We ran PW91 on Hg2Ca2AsSb (P4mm) and found that its density of states within about 0.2 eV of the Fermi energy is 0.135 states/eV per atom.

We ran DFT-LDA on L11 CoPt and found that its density of states within about 0.2 eV of the Fermi energy is 1.143 states/eV per atom, its mean carrier speed at the Fermi energy is 3.713 10⁵ m/s, its spin polarization ratio near the Fermi energy is -64.69 % and its largest atomic spin magnetic moment is 1.870 Bohr magnetons. Measurements on CoPt (CuAuI type, P4/mmm) find an ordered moment of 1.6 μB (for Co, ordered).

We ran DFT (r2SCAN) on CaPt5 (P6/mmm) (-1% biaxial strain in the (11-20) plane) and found that its density of states within about 0.2 eV of the Fermi energy is 0.520 states/eV per atom.

We ran r2SCAN+rVV10 on AlW3Mo4 (P2) (shear strain of +2.4% between the [010] and [100] directions) and found that its density of states within about 0.2 eV of the Fermi energy is 0.512 states/eV per atom.

We ran DFT (PBEsol) on TaNbCN (P6_3mc) ((0001) plane strained biaxially by +0.8%) and found that its density of states within about 0.2 eV of the Fermi energy is 0.303 states/eV per atom, its E(ε) − E(0) is 2.449 meV atom⁻¹ and its mean in-plane stress (negative in compression) is 4.500 GPa.

When Si2CGe (P3m1) (+1.6% biaxial strain in the (11-20) plane) is calculated with DFT (r2SCAN), the density of states within about 0.2 eV of the Fermi energy is 0.158 states/eV per atom.

We ran DFT (PBE) on rock-salt hafnium nitride (Fm-3m) (10 GPa) and found that its density of states within about 0.2 eV of the Fermi energy is 0.300 states/eV per atom, its mean carrier speed at the Fermi energy is 10.94 10⁵ m/s, its arithmetic mean of the Voigt and Reuss shear moduli is 175.7 GPa, its VRH Young's modulus is 444.4 GPa, its C11 is 693.4 GPa and its C12 is 124.9 GPa. Experiment gives HfN (NaCl type, Fm-3m) at ambient pressure a Young's modulus of 464 GPa. Experiment gives HfN (cubic, Fm-3m) at ambient pressure a shear modulus of 202 GPa. Experiment gives HfN (rock salt, Fm-3m) at ambient pressure a C11 of 679 GPa and a C12 of 119 GPa.

When MgHg2ZnO4 (Pmmm) (3 GPa) is calculated with WC, the density of states within about 0.2 eV of the Fermi energy is 0.158 states/eV per atom.

We ran rev-vdW-DF2 on Pb2NiN2 (I4/mmm) (4 GPa) and found that its density of states within about 0.2 eV of the Fermi energy is 0.814 states/eV per atom.

We ran DFT (PBEsol) on AuCu3Sb4 (P2/m) and found that its density of states within about 0.2 eV of the Fermi energy is 0.415 states/eV per atom.

When Pd4SiGe3 (Pm) (10 GPa) is calculated with DFT (PBEsol), the density of states within about 0.2 eV of the Fermi energy is 0.234 states/eV per atom.

When B4N3As (Pmm2) (ε_biax = +1% in the (100) plane, all other strains zero) is calculated with PBE+D4, the density of states within about 0.2 eV of the Fermi energy is 0.051 states/eV per atom.